Simulation summary

Task: estimate the rev-vdW-DF2 result for O_Al in γ-TiAl(110) (Al termination, depth 2.7 Å) ((hkl) based on the 4-atom cell, O displaced from the site after relaxation) (remark: this method missed its lab check on pure metals).
Answer: formation energy of substitutional O on the Al site relative to H2O(g) − H2(g) and Al(s) 0.12 eV and segregation energy E_seg with respect to the same type of site at a depth of 5.5 Å (negative if this site is favoured) -0.15 eV

Q: What does BEEF-vdW on rescaled rev-vdW-DF2 geometries give for B substituting for one Ni atom 5.2 Å beneath the (100) surface of ferromagnetic Ni (remark: the same calculation in rev-vdW-DF2 missed its lab check on pure metals)?
A: The substitution energy of B for Ni (B referenced to gas-phase BH3 minus 3/2 H2, Ni to ferromagnetic bulk Ni) is -0.11 eV.

Q: What does rev-vdW-DF2 give for B substituting for one Si atom at a depth of 4.4 Å in Si-terminated tetragonal WSi2(112) (remark: this method missed its lab check on pure metals)?
A: The E_subst for B replacing Si, with μ(B) = E(BH3, gas) − (3/2)E(H2, gas) and μ(Si) = E(solid Si) per atom is 0.58 eV.

Task: estimate the r²SCAN+rVV10 on rescaled rev-vdW-DF2 geometries result for Cu substituting for one Ru atom at a depth of 3.0 Å in Ru(10-10) (remark: the same calculation in rev-vdW-DF2 missed its lab check on pure metals).
Answer: formation energy of substitutional Cu on the Ru site (referenced to the elemental solids) 0.98 eV and segregation energy E_seg with respect to the same type of site at a depth of 4.6 Å (negative if this site is favoured) 0.13 eV

Task: estimate the RPBE on rescaled rev-vdW-DF2 geometries result for Ag in place of one Mo atom 4.1 Å below the Si-terminated Mo3Si(110) surface (remark: the same calculation in rev-vdW-DF2 missed its lab check on pure metals).
Answer: formation energy of substitutional Ag on the Mo site (referenced to the elemental solids) 2.81 eV

Q: What does r²SCAN+rVV10 on rescaled rev-vdW-DF2 geometries give for P in place of one Ti atom 4.0 Å below the Al-terminated Al3Ti(110) surface (P relaxes off the site) (remark: the same calculation in rev-vdW-DF2 missed its lab check on pure metals)?
A: The E_subst for P replacing Ti, with μ(P) = E(PH3, gas) − (3/2)E(H2, gas) and μ(Ti) = E(solid Ti) per atom is 1.83 eV.

Task: estimate the BEEF-vdW on rescaled rev-vdW-DF2 geometries result for the Al-terminated RuAl(100) slab with Pt substituted at one Al site 5.8 Å below the surface (remark: the same calculation in rev-vdW-DF2 missed its lab check on pure metals).
Answer: formation energy of substitutional Pt on the Al site (referenced to the elemental solids) 1.93 eV

Q: What does rev-vdW-DF2 give for the Sn_Ir defect 0.8 Å beneath the Si-terminated (011) surface of IrSi (indexed with b < a < c, Sn off-site after relaxation) (remark: this method missed its lab check on pure metals)?
A: The ΔE_sub for host + α-Sn(s) → Sn-substituted host + Ir(s) is 0.22 eV.

Task: estimate the r²SCAN+rVV10 on rescaled rev-vdW-DF2 geometries result for Ga replacing one Rh atom at a depth of 0.8 Å in Si-terminated RhSi(011) (MnP structure) (lattice constants ordered b < a < c) (remark: the same calculation in rev-vdW-DF2 missed its lab check on pure metals).
Answer: E_subst for Ga replacing Rh, with μ(Ga) = E(GaH3, gas) − (3/2)E(H2, gas) and μ(Rh) = E(solid Rh) per atom 0.03 eV

Task: estimate the RPBE on rescaled rev-vdW-DF2 geometries result for Ni_Si in CoSi(100) (Co/Si-terminated, site depth 3.0 Å) (remark: the same calculation in rev-vdW-DF2 missed its lab check on pure metals; the clean slab may be magnetic).
Answer: ΔE_subst with ferromagnetic Ni(s) as source and Si(s) as sink 1.54 eV

Q: What does RPBE on rescaled rev-vdW-DF2 geometries give for B substituting for one Pt atom at a depth of 4.6 Å in Pt(111) (B shifts off the site during geometry optimization) (remark: the same calculation in rev-vdW-DF2 missed its lab check on pure metals)?
A: The E_subst for B replacing Pt, with μ(B) = E(BH3, gas) − (3/2)E(H2, gas) and μ(Pt) = E(solid Pt) per atom is -1.00 eV.

Q: What does r²SCAN+rVV10 on rescaled rev-vdW-DF2 geometries give for the Si-terminated PtSi(011) slab with Cl substituted at one Si site 1.9 Å below the surface (lattice constants ordered b < a < c) (remark: the same calculation in rev-vdW-DF2 missed its lab check on pure metals; metastable, as a structure with a displaced host atom lies over 1 eV lower)?
A: The reaction energy for substituting Cl for Si, consuming HCl(g) and yielding ½ H2(g) and Si(s) is 3.58 eV and the segregation energy E_seg with respect to the same type of site at a depth of 5.1 Å (negative if this site is favoured) is 0.38 eV.

Q: What does BEEF-vdW on rescaled rev-vdW-DF2 geometries give for Cl in place of one Si atom in the top plane of the Mo/Si-terminated tetragonal MoSi2(110) surface (Cl shifts off the site during geometry optimization) (remark: the same calculation in rev-vdW-DF2 missed its lab check on pure metals)?
A: The reaction energy for substituting Cl for Si, consuming HCl(g) and yielding ½ H2(g) and Si(s) is -0.27 eV and the segregation energy E_seg with respect to the same type of site at a depth of 4.5 Å (negative if this site is favoured) is -4.51 eV.

Q: What does r²SCAN+rVV10 on rescaled rev-vdW-DF2 geometries give for the Mo_Ru defect 2.2 Å beneath the CsCl-type RuSi(110) surface with mixed Ru/Si termination (remark: the same calculation in rev-vdW-DF2 missed its lab check on pure metals)?
A: The formation energy of substitutional Mo on the Ru site (referenced to the elemental solids) is 1.61 eV and the segregation energy E_seg with respect to the same type of site at a depth of 4.2 Å (negative if this site is favoured) is 0.32 eV.

Task: estimate the RPBE on rescaled rev-vdW-DF2 geometries result for Pt substituting for one Al atom in the top layer of Al/Ir-terminated IrAl(110) (remark: the same calculation in rev-vdW-DF2 missed its lab check on pure metals).
Answer: formation energy of substitutional Pt on the Al site (referenced to the elemental solids) 2.04 eV and segregation energy E_seg with respect to the same type of site at a depth of 4.4 Å (negative if this site is favoured) -1.30 eV

Task: estimate the r²SCAN+rVV10 on rescaled rev-vdW-DF2 geometries result for Br in place of one Cu atom 2.1 Å below the Cu(111) surface (remark: the same calculation in rev-vdW-DF2 missed its lab check on pure metals).
Answer: reaction energy for substituting Br for Cu, consuming HBr(g) and yielding ½ H2(g) and Cu(s) 2.45 eV and segregation energy E_seg with respect to the same type of site at a depth of 4.1 Å (negative if this site is favoured) -0.15 eV